First-principles data

YPd3 (100) [Pm-3m] deposited on Rh (100) [Fm-3m] | r²SCAN+rVV10 | work of separation 3.81 J/m^2 | shortest nearest-neighbour distance across the interface 2.59 Å | ΔΦ (YPd3 relative to Rh) -1.41 eV
CuInO2 (01-12) [R-3m] deposited on TlInSe2 (110) [I4/mcm] | r²SCAN+rVV10 | work of separation 0.61 J/m^2 | shortest nearest-neighbour distance across the interface 2.86 Å | interface dipole 0.89 eV
SrRuO3 (101) [Pnma] deposited on TbAs (100) [Fm-3m] | r²SCAN+rVV10 | work of separation 3.32 J/m^2 | shortest nearest-neighbour distance across the interface 2.22 Å | ΔΦ (SrRuO3 relative to TbAs) 1.04 eV
TiTe2 (0001) [P-3m1] deposited on Sb2Te (0001) [P-3m1] | r²SCAN+rVV10 | work of separation 0.30 J/m^2 | shortest nearest-neighbour distance across the interface 3.53 Å | ΔΦ (TiTe2 relative to Sb2Te) 0.63 eV